DFT results

Compound; Symmetry; Case; Method; Remark; Substitution energy [eV]
cinnabar-phase CdTe; -; substitutional bromine impurity at the tellurium site (Br_{Te}), 1 of 12 replaced; PBE; doubtful; -0.03
CaCH2O3Cl; C2/m; Sc substituting for Ca, 1 in 4; SCAN; doubtful: it includes the strain energy of another functional's geometry; 0.82
B20 NiSi; -; substitutional arsenic impurity at the silicon site (As_{Si}), 1 of 16 replaced; PET-MAD-S 1.6 (machine-learned potential); -; 1.32
ordered W0.5Mo0.5STe; No. 156; substitutional scandium impurity at the tungsten site (Sc_{W}), 1 of 4 replaced; MACE-MPA-0 (machine-learned potential); doubtful: it includes the strain energy of another functional's geometry; -1.66
Al3MgB8; No. 191; substitutional lead impurity at the magnesium site (Pb_{Mg}), 1 of 4 replaced; PBE; -; 4.01
SiO2; C2/c; Ge substituting for Si, 1 in 12; r2SCAN; doubtful; 4.00
NbSnS4; No. 156; substitutional indium impurity at the niobium site (In_{Nb}), 1 of 4 replaced; PET-OMat-S (machine-learned potential); doubtful: it includes the strain energy of another functional's geometry; 1.74
ordered Hf0.5Ti0.5Si2; No. 22; substitutional tungsten impurity at the hafnium site (W_{Hf}), 1 of 6 replaced; PBE; -; 0.45
GaScO3; No. 148; substitutional zinc impurity at the scandium site (Zn_{Sc}), 1 of 8 replaced; MACE-MPA-0 (machine-learned potential); -; 6.03
Sn2RbAsBr2; No. 187; substitutional selenium impurity at the bromine site (Se_{Br}), 1 of 8 replaced; PBEsol; doubtful; 1.01
NiPtSi; No. 44; substitutional cobalt impurity at the nickel site (Co_{Ni}), +3% (110) epitaxial strain, dopant fraction 1/8; MACE-MPA-0 (machine-learned potential); -; 0.27
ordered In0.5Al0.5As0.875Sb0.125; No. 6; substitutional selenium impurity at the arsenic site (Se_{As}) (site 6 of 7), 1 of 14 replaced; LDA; doubtful: it includes the strain energy of another functional's geometry; 0.20